First-principles data

DFT (PBEsol) run on Nb2CN (space group Pm), -1% biaxial strain in the (100) plane finished: calculated bandgap = 0.00 eV